Simulation summary

[r2SCAN] Y3ScCu4 (P4/mmm): lightness (L*) = 70, CIE 1976 a* coordinate = 1, b* = 8, C*_ab = 8
[r2SCAN] Ti2ZnC (R-3m): lightness (L*) = 72, CIE 1976 a* coordinate = 6, b* = -4, C*_ab = 7
[r2SCAN] Mg4NiIn (C2/c): lightness (L*) = 87, CIE 1976 a* coordinate = 0.00, b* = -2, C*_ab = 2
[r2SCAN] Sr4Mg3Rh2 (C2/m): lightness (L*) = 76, CIE 1976 a* coordinate = 0.00, b* = 5, C*_ab = 5
[r2SCAN] CoPdSb4 (P2/m): lightness (L*) = 81, CIE 1976 a* coordinate = 3, b* = 0.00, C*_ab = 3
[r2SCAN] ZrCo2Zn (P4/mmm): lightness (L*) = 79, CIE 1976 a* coordinate = 0.00, b* = 1, C*_ab = 1
[r2SCAN] CoNi3Si8 (Pm-3m): lightness (L*) = 69, CIE 1976 a* coordinate = -1, b* = -8, C*_ab = 9
[r2SCAN] Hf4N5 (I4/m): lightness (L*) = 51, CIE 1976 a* coordinate = -2, b* = -18, C*_ab = 18